Task: estimate the r²SCAN+rVV10 result for an inhibitor layer of butyltrihydroxysilane (bound by Si(nBu)(OH)3 → SiC4H11O3* + ½ H2) on clean copper (111) surface (1.48 nm² cell, 0.7 molecules per nm²).
Answer: workfunction 4.38 eV

Task: estimate the RPBE//r²SCAN+rVV10 result for the etch step (*Si)2(*SiH)SiF + HF(g) + NH3(g) → (*Si)2SiF2 + *SiH2 + NH3(g) (HF breaking the Si-Si dimer bond, with NH3 as the proton's relay) on H-terminated Si(100)-(2×1), one H per dimer atom (1.18 nm² cell) (remark: r2SCAN+rVV10 missed its lab check on barriers; a higher saddle may lie on the way; the saddle covers only a later part of the step).
Answer: intrinsic barrier from the adsorbed state 0.83 eV and saddle-point energy relative to the separated reactants 0.41 eV